Computed values

We ran PBEsol ΔSCF on r²SCAN geometries on a pair made of strontium replacing zirconium and gallium replacing zirconium in monoclinic zirconia (charge -3, atom: Sr with 7 O at 2.30 to 2.54 Å, part of the defect) (remark: such values missed their lab check, which had only other elements) and found that its core-level Sr 3d binding-energy shift (relative to Sr on Zr's site at charge -2) is 0.13 eV.